DFT results

We ran an optimally tuned hybrid (PBE-based, with a spin-orbit correction) on alpha-NaFeO2-type SrHfN2 (R-3m) and found that its theoretical excess of the least direct gap over the band gap, by the optimally tuned hybrid is 0.61 eV.
We ran an optimally tuned hybrid (PBE-based, with a spin-orbit correction) on Cs2CaF4 (No. 139) and found that its theoretical excess of the least direct gap over the band gap, by the optimally tuned hybrid is 0.13 eV.
When Mg6HfO8 (No. 225) is calculated with an optimally tuned hybrid (PBE-based, with a spin-orbit correction), the theoretical excess of the least direct gap over the band gap, by the optimally tuned hybrid is 0.02 eV.